Computed values

r2SCAN+rVV10 run on ZnBeTe2 (P-4m2), at 300 K finished: frequency at which the normalised accumulated lattice thermal conductivity reaches 50% = 48 1/cm, frequency at which the normalised accumulated lattice thermal conductivity reaches 90% = 92 1/cm
DFT (r2SCAN) run on MAX-phase Nb₂GaC, at 600 K finished: frequency at which the normalised accumulated lattice thermal conductivity reaches 50% = 84 1/cm, frequency at which the normalised accumulated lattice thermal conductivity reaches 90% = 213 1/cm
r2SCAN+rVV10 run on Tl₄ThTe₄ (C2/m, No. 12), at 300 K finished: frequency at which the normalised accumulated lattice thermal conductivity reaches 50% = 15 1/cm, frequency at which the normalised accumulated lattice thermal conductivity reaches 90% = 87 1/cm
r2SCAN+U run on BaSrFe₄O₈ (P3̄1m, No. 162), at 300 K finished: frequency at which the normalised accumulated lattice thermal conductivity reaches 50% = 70 1/cm, frequency at which the normalised accumulated lattice thermal conductivity reaches 90% = 267 1/cm
r2SCAN+U run on FeB₄O₇ (P2₁/m, No. 11), at 300 K finished: frequency at which the normalised accumulated lattice thermal conductivity reaches 50% = 115 1/cm, frequency at which the normalised accumulated lattice thermal conductivity reaches 90% = 469 1/cm
DFT (r2SCAN) run on CaLaGaO4 (Pnma), at 300 K finished: frequency at which the normalised accumulated lattice thermal conductivity reaches 50% = 54 1/cm, frequency at which the normalised accumulated lattice thermal conductivity reaches 90% = 144 1/cm
DFT (r2SCAN) run on K2NiF4-type Rb₂MgF₄ (I4/mmm, No. 139), at 300 K finished: frequency at which the normalised accumulated lattice thermal conductivity reaches 50% = 46 1/cm, frequency at which the normalised accumulated lattice thermal conductivity reaches 90% = 286 1/cm
r2SCAN+rVV10 run on BaSrTeSe (R3m, No. 160), at 600 K finished: frequency at which the normalised accumulated lattice thermal conductivity reaches 50% = 49 1/cm, frequency at which the normalised accumulated lattice thermal conductivity reaches 90% = 95 1/cm
DFT (r2SCAN) run on CaO (P6₃/mmc, No. 194), at 600 K finished: frequency at which the normalised accumulated lattice thermal conductivity reaches 50% = 147 1/cm, frequency at which the normalised accumulated lattice thermal conductivity reaches 90% = 270 1/cm
DFT (r2SCAN) run on HgZn2O3 (Fdd2), at 300 K finished: frequency at which the normalised accumulated lattice thermal conductivity reaches 50% = 98 1/cm, frequency at which the normalised accumulated lattice thermal conductivity reaches 90% = 176 1/cm
DFT (r2SCAN) run on Mg₃BN₃ (P4/mmm, No. 123), at 300 K finished: frequency at which the normalised accumulated lattice thermal conductivity reaches 50% = 152 1/cm, frequency at which the normalised accumulated lattice thermal conductivity reaches 90% = 328 1/cm
DFT (r2SCAN) run on ScTaO4 (P21/c), at 600 K finished: frequency at which the normalised accumulated lattice thermal conductivity reaches 50% = 86 1/cm, frequency at which the normalised accumulated lattice thermal conductivity reaches 90% = 261 1/cm